DFT results

formula  space group  case  method  remark  result
normal spinel magnesium orthotitanate  Fd3̄m, no. 227  p-type transport  HSE06+SOC  -  Seebeck coefficient at 600 K and a carrier concentration of 1e+18 cm⁻³ 884 μV K⁻¹; Seebeck coefficient at 600 K and a carrier concentration of 1e+19 cm⁻³ 685 μV K⁻¹; Seebeck coefficient at 600 K and a carrier concentration of 1e+20 cm⁻³ 487 μV K⁻¹; Seebeck coefficient at 600 K and a carrier concentration of 1e+21 cm⁻³ 290 μV K⁻¹
ZnCu₂SiSeS₃  Cm, no. 8  -  r2SCAN  -  specific heat cv at 298 K 0.449 J/(g K)
Cs2LiNbS4  P-1  holes  r2SCAN+SOC  -  Seebeck coefficient at 600 K and a carrier concentration of 1e+18 cm⁻³ 756 μV K⁻¹; Seebeck coefficient at 600 K and a carrier concentration of 1e+19 cm⁻³ 558 μV K⁻¹; Seebeck coefficient at 600 K and a carrier concentration of 1e+20 cm⁻³ 360 μV K⁻¹; Seebeck coefficient at 600 K and a carrier concentration of 1e+21 cm⁻³ 168 μV K⁻¹
strontium calcium manganese telluride (SrCaMnTe₃)  Cmcm, no. 63  -  r2SCAN+rVV10 and PBEsol+U  -  centre of the most intense infrared absorption band 164 cm-1; integrated IR intensity (strongest peak) 285 km/mol; sum of IR intensities 1038 km/mol; highest polar LO phonon frequency 226 cm-1
BiScO3  R3m  -  r2SCAN  without LO-TO splitting  highest-frequency Γ mode without LO–TO splitting 617 cm-1
Li3Ba2TaN4  C2/c  -  r2SCAN  -  vibrational free energy at 50 K 59 meV/atom; vibrational free energy at 100 K 57 meV/atom; vibrational free energy at 200 K 44 meV/atom; vibrational free energy at 298 K 23 meV/atom; vibrational free energy at 600 K -78 meV/atom; vibrational free energy at 1000 K -268 meV/atom
intermetallic LaMg₃Bi₃  R3̄, no. 148  p-type transport  r2SCAN+SOC  The undoped crystal's own electrons and holes change the coefficient by 10 μV/K or more up to 10¹⁸ per cm³ at 600 K and up to 10¹⁹ at 900 K, and the second set's often at heavier doping and lower temperature too. Those values hang on the gap, and on giving electrons and holes the same relaxation time. r2SCAN usually makes a gap too narrow. HSE06 gives these bands a gap of 0.48 eV  Seebeck coefficient at 300 K and a carrier concentration of 1e+18 cm⁻³ 437 μV K⁻¹; Seebeck coefficient at 300 K and a carrier concentration of 1e+19 cm⁻³ 243 μV K⁻¹; Seebeck coefficient at 300 K and a carrier concentration of 1e+20 cm⁻³ 82 μV K⁻¹; Seebeck coefficient at 300 K and a carrier concentration of 1e+21 cm⁻³ 22 μV K⁻¹
Y₆TeO₁₂  R3̄, no. 148  -  r2SCAN  -  Fröhlich polaron constant α of conduction electrons 2.53; electron polaron binding energy 180 meV; electron-polaron mass m_pol 1.5 m₀; dimensionless Fröhlich hole–phonon coupling constant 5.61; effective longitudinal optical phonon frequency 69 meV